Compound	Space group	Method	Refractive index	Optical birefringence
V2In2O7	I4_1md, #109	HSE06, on the structure from r²SCAN+U, of the electrons alone, at long wavelengths	2.431	0.054
Sr3Ga4O9	Cmm2	r²SCAN0, of the electrons alone, at long wavelengths	1.733	0.002
CuMoO4-III	P-1	HSE06, on the structure from r²SCAN, of the electrons alone, at long wavelengths	2.295	0.284
ordered BaZr0.75Ti0.25O3	P4/mmm, #123	HSE06, of the electrons alone, at long wavelengths	2.118	0.004
wolframite-type nickel tungsten oxide	-	HSE06, on the structure from r²SCAN+U, of the electrons alone, at long wavelengths	2.223	0.129
MoFeBa3O7	I4mm, #107	PBEsol+U, on the structure from r²SCAN+U, of the electrons alone, at long wavelengths	2.395	0.168
glaserite-type V2ScK3O8	-	PBEsol, of the electrons alone, at long wavelengths	1.901	0.040
NbMnCl6	R-3, #148	HSE06, on the structure from r²SCAN+U, of the electrons alone, at long wavelengths	2.001	0.041
TaCu2RbTe4	Ama2, #40	r²SCAN, of the electrons alone, at long wavelengths	2.627	0.212
La3Si6N11	P4bm, #100	HSE06, of the electrons alone, at long wavelengths	2.200	0.067
Li2MnSnO4	Pc	HSE06, on the structure from r²SCAN, of the electrons alone, at long wavelengths	1.821	0.048
TiCrLaCaO6	Cm, #8	HSE06, on the structure from r²SCAN, of the electrons alone, at long wavelengths	2.231	0.027
GaSiO3	I41/a	r²SCANh, of the electrons alone, at long wavelengths	1.638	0.015
VIn3O6	Ia-3, #206	PBEsol+U, on the structure from r²SCAN+U, of the electrons alone, at long wavelengths	2.252	0.000
Mn2Sr2Sb2O	P6_3/mmc, #194	HSE06, on the structure from r²SCAN+rVV10, of the electrons alone, at long wavelengths	2.920	0.400
AlMnSiO5	Pnnm, #58	HSE06, on the structure from r²SCAN+U, of the electrons alone, at long wavelengths	1.756	0.143